{"formula": "InGaZnO4 (amorphous, low density, 4.75 g/cm³)", "case": "In atom (bonded to 5 O; 2.84 Å from the defect) at an O vacancy (charge +2; the missing O was bonded to 3 In and 1 Ga; nearest metals In at 2.0 Å, Ga at 2.2 Å, In at 2.4 Å, In at 2.8 Å and Zn at 3.5 Å)", "xc": "r2SCAN", "remark": "such values missed their lab check, which had only other elements; a learned potential made the glass", "C_Q(¹¹⁵In) [MHz]": -118, "asymmetry ηQ of the quadrupole coupling tensor": 0.66}
{"formula": "amorphous In2O3", "case": "In atom (neighbours O at 2.12, 2.13, 2.14, 2.15 and 2.25 Å; nearest metal In at 3.23 Å; 2.0 Å from the defect) at an O vacancy (charge +2; the missing O was bonded to 4 In; nearest metals In at 2.0 Å, In at 2.4 Å, In at 2.5 Å, In at 2.7 Å and In at 3.2 Å)", "xc": "r2SCAN", "remark": "such values missed their lab check, which had only other elements; a learned potential made the glass; includes a lasting rearrangement of the glass", "C_Q(¹¹⁵In) [MHz]": -193, "asymmetry ηQ of the quadrupole coupling tensor": 0.87}
{"formula": "a-InGaZnO (In:Ga:Zn = 10:1:1)", "case": "In atom (bonded to 6 O; 3.91 Å from the defect) at an O vacancy (charge +2; the missing O was bonded to 2 In and 1 Ga; nearest metals In at 2.0 Å, In at 2.2 Å, Ga at 2.3 Å, In at 3.6 Å and Zn at 3.8 Å)", "xc": "LAK on r²SCAN geometries", "remark": "such values missed their lab check, which had only other elements; a learned potential made the glass; includes a lasting rearrangement of the glass", "C_Q(¹¹⁵In) [MHz]": -334}
{"formula": "a-InGaZnO (In:Ga:Zn = 2:1:1)", "case": "In atom (with a share of the trapped electrons; neighbours O at 2.14, 2.21, 2.25 and 2.40 Å; nearest metal Ga at 2.89 Å; 1.68 Å from the defect) at an O vacancy (charge 0; the missing O was bonded to 2 In and 1 Ga; nearest metals Ga at 1.6 Å, In at 1.7 Å, In at 2.2 Å, Zn at 3.8 Å and In at 3.9 Å)", "xc": "HSE06 on r²SCAN geometries", "remark": "such values missed their lab check, which had only other elements; a learned potential made the glass", "C_Q(¹¹⁵In) [MHz]": -312, "asymmetry ηQ of the quadrupole coupling tensor": 0.06}
{"formula": "amorphous In-Ga mixed oxide with a molar In-to-Ga ratio of 3:1", "case": "In atom (bonded to 6 O at 2.12 to 2.34 Å), non-defective cell, melt-quench realization 4", "xc": "HSE06 on r²SCAN geometries", "remark": "such values missed their lab check, which had only other elements; a learned potential made the glass", "C_Q(¹¹⁵In) [MHz]": 186}